Calculated properties

Compound, Symmetry, Case, Functional, Remark, Net moment [μB/atom]
NiCrP (0 1 0) surface, #62, slab thickness = 7.0 Å, HSE06, not the ground state, 1.04
Pb2RuNaO6, #14, -, r2SCAN, -, 0.14